| Compound | Symmetry | System | Functional | Remark | Lowest optical phonon frequency at Γ (imaginary shown as negative) [cm⁻¹] |
|---|---|---|---|---|---|
| BiSb₃STe₅ | Pm, monoclinic | uniaxial strain ε = +2.4% along [001] | rVV10 | doubtful: differences from other cells or methods may come from unequal k-meshes, smearings or other settings | 30.48 |